First-principles data

According to LAK, ThSi2-type YSi2 (I41/amd, tetragonal) (geometry optimized at the r²SCAN level) has a G/A (ballistic) across (001) of 0.653 ×10¹⁵ S/m², a G/A (ballistic) across (100) of 0.524 ×10¹⁵ S/m², a G/A (ballistic) across (110) of 0.558 ×10¹⁵ S/m², a G/A (ballistic) across (101) of 0.540 ×10¹⁵ S/m² and a G/A (ballistic) across (111) of 0.565 ×10¹⁵ S/m².
According to B2GP-PLYP-D3(BJ)//ωB97X-D3(BJ), gaseous GeH2Cl (name: chlorogermyl radical) (remark: not checked against measurements) has a vertical IE of 8.92 eV, an adiabatic ionization potential of 7.94 eV, an electron affinity (vertical) of 1.45 eV, an EA (adiabatic) of 2.25 eV and a VDE (anion) of 2.87 eV.
At the ωB97M-V/SMD//B3LYP-D4 level, the process HF + Si(OH)3(OSiF3) → SiF3(OH) + SiF(OH)3 in the aqueous phase (1 M undissociated species in pure water, implicit solvent only) (remark: checked against only a few measurements; the continuum hydrates HF too weakly) shows a reaction free energy at 25 °C of -34.9 kJ mol⁻¹ and a ΔrE (electronic) of -23.5 kJ mol⁻¹.
According to LAK on r2SCAN geometries, an O atom (bonded to 4 Zn at 1.98 to 2.08 Å) in amorphous Ga-Zn oxide (Ga:Zn = 1:5) (defect-free, quenched sample 2) (remark: such values missed their lab check; a learned potential made the glass) has a C_Q (e²qQ/h) of ¹⁷O of -2.77 MHz.
According to rev-vdW-DF2, the reaction SiCl2I2* → SiClI2* + Cl* on Mo/Si-terminated tetragonal MoSi2(110) (remark: this method missed its lab check) has an activation energy (Ea) relative to the adsorbed reactant state of 0.29 eV and an apparent activation energy relative to the gas-phase reactant of -2.49 eV.
At the r2SCAN + a Boltzmann-Landauer line model level, a polycrystalline CsCl-type NiAl interconnect line with no liner (depth-to-width ratio 2, at 295 K, specularity p = 0, grain length equal to conductor width) (remark: not checked against measurements; some of the line model's inputs missed their lab checks; the grain boundaries' resistance may not be converged; the grain boundaries' resistance may depend on the cell) shows a R/L (w_trench = 8 nm) of 1740 Ω/μm, a R/L (w_trench = 10 nm) of 946 Ω/μm, a R/L (w_trench = 15 nm) of 321 Ω/μm, a R/L (w_trench = 20 nm) of 152 Ω/μm and a R/L (w_trench = 50 nm) of 16.1 Ω/μm.
At the B2GP-PLYP-D3(BJ)//ωB97X-D3(BJ) level, gaseous RuOI (name: iodooxoruthenium) (remark: not checked against measurements; a ground state's spin is unsure; probably a little low, as the bonds to iodine come out too short) shows an electron affinity (vertical) of 2.06 eV.
According to a collision-limit estimate on CCSD(T)//PBE0-D3(BJ), the gas-phase reaction Ga(C5Me5) → Ga + C5Me5 (remark: not checked against measurements) has a log10 k∞ (s⁻¹), upper bound, 200 °C of -18.7, a log10 k∞ (s⁻¹), upper bound, 300 °C of -12.3 and a log10 k∞ (s⁻¹), upper bound, 400 °C of -7.8.
According to r2SCAN+rVV10, Mo(NtBu)2(NMe2)2 adsorbed on hydroxylated anatase TiO2(001), with 4.7 terminal OH per nm² (coverage 0.39 per nm², intact) (remark: not checked against measurements; the real surface's reconstruction is left out) has an adsorption energy, negative when adsorption is favourable of -2.03 eV.
According to PBE0-D3(BJ)/SMD//B3LYP-D4, the aqueous cleavage of the Si-N bond of Si(NHSiH3)2F-NHSiH3 (a cluster model of silicon nitride) by water (helped by H2SO4) (3 further explicit waters, etchant at 1 mol/L, its parts already together, associative path) (remark: this method missed its lab check; no saddle was found, so a constrained structure stands in for it) has a ΔG‡(TS1) vs. separated reactants (Si–O formation, 25 °C) of 42.3 kJ mol⁻¹.
At the HSE06 ΔSCF on r2SCAN+rVV10 geometries level, a Cl atom (bonded to Hf; one of 2 alike) of intact adsorbed HfCl4 on hydroxyl-covered monoclinic ZrO2(-111) with a bridging OH density of 4.5 × 10¹⁴ cm⁻² (0.75 nm⁻² coverage) (remark: not checked against measurements; a bond of the surface opens) shows an EB(Cl 2p3/2) − EB(Cl 2p3/2, Cl bonded to Hf in HfCl4 gas) of -3.10 eV.
According to DFT-r2SCAN, substitutional manganese on the gallium site (MnGa) in GaP (lowest-energy structure taken separately for each charge) (remark: not checked against measurements) has a minimum principal component of the elastic dipole tensor for q = 0 (positive = expansive) of -2.9 eV, a median of the three elastic dipole tensor eigenvalues for the defect with charge 0 (positive when the crystal tends to expand) of 2.4 eV and a highest principal component of the elastic dipole tensor, P_max (charge state 0, positive for expansion of the host) of 2.4 eV.
According to DFT-HSE06, boron in an interstitial position (B_i) in Si (in the energetically most favorable arrangement on its migration route) (remark: a rival form or path lies close; the same calculation in r2SCAN missed its lab check) has a P_min (q = +1, EF at VBM), lowest principal value of the elastic dipole tensor Pij (P > 0 for expansion) of -3.8 eV, an intermediate principal value of the elastic dipole tensor (positive = expansive) for charge state +1, Fermi level at the VBM of -1.1 eV and a P1 in the +1 charge state for EF = Ev (elastic dipole principal values ordered P1 ≥ P2 ≥ P3, positive for dilatation of the crystal) of -1.1 eV.
According to r2SCAN+rVV10, the reaction Si-O + NH3 → Si-NH2 + H-O of one molecule with one Si-O bond in SiO2 (amorphous, Si:OH = 6:1, model formula Si36O75H6) (single typical site: bond length 1.62 Å, Si under attack with 4 O neighbors, departing O with 2 Si neighbors and a bond angle of 137°) (remark: not checked against measurements; the glass is a bond-switching model) has an encounter complex energy relative to the infinitely separated molecule and glass of -0.21 eV.
According to binary-encounter-Bethe (BEB) theory on Hartree-Fock orbitals with an ωB97M-V threshold, gaseous FeI(CO)3 (name: tricarbonyliodoiron) (remark: not checked against measurements; Hartree-Fock's electronic state may differ from DFT's; a ground state's spin is unsure) has a peak electron-impact TICS of 15.3 Å² and an electron energy at the ionization cross section maximum of 83 eV.
At the ωB97X-D3(BJ) level, gaseous thiophene shows a least positive Hirshfeld (stockholder) charge carried by any one CH group of -0.03 e, a max. signed Hirshfeld charge on one CH group of -0.02 e and a Hirshfeld charge of the sulfur atom of 0.11 e.